DFT results

PBEsol run on TiCrSiN (R3m, #160), (112̄0) facet, d_slab = 5.8 Å finished: net moment = 0.24 μB per atom
PBEsol run on ZnMn₂Zr₃ (P4/mmm, #123), (110) facet, d_slab = 9.0 Å finished: net moment = 0.38 μB per atom
PBEsol run on ZnCo₄ (I4/m, #87), (110) facet, d_slab = 11.8 Å finished: net moment = 1.25 μB per atom
PBEsol run on MnOF₂ (P2₁/c, #14), (010) facet, d_slab = 9.8 Å finished: net moment = 1.00 μB per atom
HISS run on CuCoO₃ (R3̄, #148), (112̄0) facet, d_slab = 7.2 Å finished: net moment = 0.27 μB per atom
PBEsol run on AlPt₂Mn, (110) thin film, about 12 Å thick, with indium in place of the outermost aluminum finished: net moment = 1.06 μB per atom
PBEsol run on CuUC₂ (P4/nmm, #129), (100) facet, d_slab = 5.2 Å finished: net moment = 0.39 μB per atom
r²SCAN+rVV10 run on PtCuF₆ (R3̄, #148), (101̄0) facet, d_slab = 5.8 Å finished: net moment = 0.12 μB per atom
PBEsol+SOC run on RbGdO2 (R-3m), (11-20) surface, 5.3 Å film finished: net moment = 1.74 μB per atom
LDA run on AlCoVTi (F4̄3m, #216), (110) facet, d_slab = 6.3 Å finished: net moment = 0.49 μB per atom
r2SCAN run on CrPd2Au6 (C2/m), (001) surface, 12.1 Å film (remark: not the ground state) finished: net moment = 0.45 μB per atom
r2SCAN run on TlNiO3 (Pnma), (001) surface, 5.2 Å film finished: net moment = 0.20 μB per atom
LDA run on CoAl5 (P-3m1) finished: net moment = 0.10 μB per atom
r2SCAN run on CoCu2Al (C2/m), (010) surface, 6.7 Å film finished: net moment = 0.38 μB per atom
PBEsol run on Ba2HoTaO6 (I4/m), (100) surface, 5.9 Å film finished: net moment = 0.40 μB per atom
HISS run on AlNi₂Nd₂ (Immm, #71) finished: net moment = 1.19 μB per atom
HSE12s run on Ni3Fe (R-3m), (11-20) surface, 4.9 Å film finished: net moment = 1.55 μB per atom
PBEsol run on CuCo₅ (P6̄m2, #187), (112̄0) facet, d_slab = 7.4 Å finished: net moment = 1.40 μB per atom
PBEsol run on PbNiF₆ (R3̄, #148) finished: net moment = 0.25 μB per atom
PBEsol+SOC run on Mo₂FeKO₈ (P3̄m1, #164), (101̄0) facet, d_slab = 9.8 Å finished: net moment = 0.42 μB per atom
r2SCAN run on ZrMnSrN₃ (P2₁/m, #11), (110) facet, d_slab = 9.0 Å finished: net moment = 0.39 μB per atom
mBEEF run on PbSnFe (Ima2, #46) finished: net moment = 0.91 μB per atom
HSE06 run on Bi₂Fe (I4/mcm, #140), (101) facet, d_slab = 10.9 Å finished: net moment = 0.96 μB per atom
TM run on KMnTe2 (I-4m2), (100) surface, 6.4 Å film (remark: doubtful) finished: net moment = 0.60 μB per atom
MS2 run on MnNi2O4 (Fd-3m) finished: net moment = 1.00 μB per atom
r2SCAN run on CoCaTeO₅ (C2/c, #15) finished: net moment = 0.38 μB per atom
HSE06 run on KNaGdTaO5 (P4/nmm), (100) surface, 11.3 Å film finished: net moment = 0.78 μB per atom
LDA run on Al₂Cr (I4₁/amd, #141), (001) facet, d_slab = 5.8 Å finished: net moment = 1.02 μB per atom
PBEsol+U+SOC run on PuCaO₄ (R3̄m, #166) finished: net moment = 0.27 μB per atom
HSE06 run on AlCu₄Sc₅, (101) thin film, thickness ≈ 13 Å, indexed as {510} in the underlying cubic cell, Au substituted for the outermost Cu finished: net moment = 0.03 μB per atom
r2SCAN run on Co₃Mn₂Ge (P3̄m1, #164), (101̄0) facet, d_slab = 6.9 Å finished: net moment = 1.75 μB per atom
PBEsol+SOC run on U₂N₂Te (I4/mmm, #139), (101) facet, d_slab = 7.3 Å finished: net moment = 0.67 μB per atom